Within r²SCAN, the Ga₈As₇N(100) surface (F4̄3m) (terminated by half a plane of Ga, with 2 Ga and As₃N beneath and, on the other side, terminated by half a plane of Ga, with 4 As beneath) is found to have a mean surface energy of 0.97 J/m² and a mean tensile surface stress averaged over directions of 0.1 N/m.